Calculations on the etch step (*O)3SiF + PF5(g) → (*O)2SiF2 + *OPF4 (PF5 breaking the Si-O back bond) on amorphous SiO2 with 4.1 OH per nm² (at the Si that starts bonded to F at 1.56, O at 1.61, O at 1.62 and O at 1.63 Å, whose 1.61 Å bond breaks, 1.45 nm² cell) with r2SCAN+rVV10 (remark: one patch of a glass that a learned potential made; one site of one small amorphous model; the surface is metastable, as it has a lower form; charges from the smooth valence density) yield a summed Bader partial charge of the atoms supplied by the gas (transition state) of -0.09 e and a sum of the Bader charges of the atoms from the gas phase (products adsorbed) of -0.13 e.